Calculated properties

Compound & Space group & Method & Result \\
\hline
MgCuH$_3$ & No. 40 & DFT (r2SCAN) & electron DOS mass m$_{de}$ 1.0 m_e; CB effective density of states at 300 K 2.5e+19 cm⁻³; splitting between the lowest and second-lowest conduction bands 0.85 eV; effective mass of holes 0.86 m_e; hole DOS effective mass 0.91 m_e; N$_v$ at 300 K 2.2e+19 cm⁻³ \\
Rb4Sm3BiSe8 & R-3m & r²SCAN+rVV10 & electron DOS mass m$_{de}$ 1.1 m_e; CB effective density of states at 300 K 2.8e+19 cm⁻³; splitting between the lowest and second-lowest conduction bands 0.00 eV; effective mass of holes 1.4 m_e; hole DOS effective mass 4.9 m_e; N$_v$ at 300 K 2.7e+20 cm⁻³ \\
C$_5$H$_{10}$N$_2$S$_5$ & No. 2 & r²SCAN+rVV10 & electron DOS mass m$_{de}$ 3.8 m_e; CB effective density of states at 300 K 1.8e+20 cm⁻³; splitting between the lowest and second-lowest conduction bands 0.05 eV; effective mass of holes 18 m_e; hole DOS effective mass 13 m_e; N$_v$ at 300 K 1.2e+21 cm⁻³ \\
KTlTiO$_3$ & No. 15 & DFT (r2SCAN) & electron DOS mass m$_{de}$ 1.1 m_e; CB effective density of states at 300 K 2.8e+19 cm⁻³; splitting between the lowest and second-lowest conduction bands 0.09 eV; effective mass of holes 1.3 m_e; hole DOS effective mass 3.5 m_e; N$_v$ at 300 K 1.6e+20 cm⁻³ \\
PbPaF$_6$ & No. 225 & DFT (r2SCAN) & electron DOS mass m$_{de}$ 3.7 m_e; CB effective density of states at 300 K 1.8e+20 cm⁻³; energy difference from the first conduction band to the next with the same spin 0.00 eV; opposite-spin CB edge relative to the overall CB minimum 0.31 eV; hole DOS effective mass 30 m_e; N$_v$ at 300 K 4.2e+21 cm⁻³ \\
RuHCl$_6$ & No. 12 & r²SCAN+rVV10 & electron DOS mass m$_{de}$ 5.3 m_e; CB effective density of states at 300 K 3.1e+20 cm⁻³; energy difference from the first conduction band to the next with the same spin 0.03 eV; effective mass of holes 2.8 m_e; hole DOS effective mass 3.2 m_e; N$_v$ at 300 K 1.4e+20 cm⁻³ \\
Fr$_3$MnO$_4$ & No. 44 & r²SCAN+U+rVV10 & electron DOS mass m$_{de}$ 17 m_e; CB effective density of states at 300 K 1.8e+21 cm⁻³; energy difference from the first conduction band to the next with the same spin 0.00 eV; effective mass of holes 12 m_e; hole DOS effective mass 13 m_e; N$_v$ at 300 K 1.2e+21 cm⁻³ \\
Ba$_2$Ta$_2$TeO$_{10}$ & No. 61 & DFT (r2SCAN) & electron DOS mass m$_{de}$ 1.8 m_e; CB effective density of states at 300 K 6e+19 cm⁻³; splitting between the lowest and second-lowest conduction bands 0.00 eV; effective mass of holes 7.7 m_e; hole DOS effective mass 11 m_e; N$_v$ at 300 K 8.6e+20 cm⁻³ \\